When defect chalcopyrite Ga₂MnSe₄ (uniaxial strain ε = -0.5% along [001]) is calculated with HSE06, the ⟨ε_⊥⟩ is 0.201 %.